Calculated properties

## Ca2HfSiO6 (P2_1/c, monoclinic)
r²SCAN results
ΔEf: -3.38 eV atom⁻¹

## PdSiO3 (Pmma, orthorhombic)
HSE06+D3 results
magnetic moment: 0.00 μB/atom

## KLiTlMgSbSe4 (R3m, rhombohedral)
r2SCAN+rVV10 results
calculated VBM–CBM gap: 0.82 eV

## LaB3C3 (Pm-3n)
r²SCAN results
ΔEf: -0.13 eV atom⁻¹

## manganese cobalt boride (Mn5Co3B32) (P2/m, monoclinic)
r²SCAN results
shear modulus μ: 217 GPa
Young's modulus: 516 GPa

## Yb4Mg2Sb2S3 (01-13) (P-3m1, trigonal)
r2SCAN+rVV10 results
work function Φ: 2.88 eV

## Ba2MoO3F4 (Cc, monoclinic)
r²SCAN results
shear modulus μ: 28 GPa
Young's modulus: 73 GPa

## SiO2 (P2/m)
r2SCAN+rVV10 results
calculated density: 2.26 g/cm^3
E_hull (compound itself excluded from the hull): 38 meV per atom
cohesive energy Ec: 6.52 eV atom⁻¹
expt.: SiO2 (amorphous, fused quartz fiber): density = 2.2 g/cm³; SiO2 (phase not stated): cohesive energy = 6.41 eV per atom

## potassium copper zirconium sulfide (KCuZrS3) (P2_1/m, monoclinic)
HSE06 results
ΔEf: -1.44 eV atom⁻¹

## Ti4Nb2WSb (I4/mmm)
r²SCAN results
magnetic moment: 0.00 μB/atom

## LuAl(BO3)2 (R-3, rhombohedral)
r²SCAN results
ΔEf: -3.14 eV atom⁻¹

## Zr2FeAl3 (P63/mmc)
r²SCAN results
volume per atom: 17.0 Å3/atom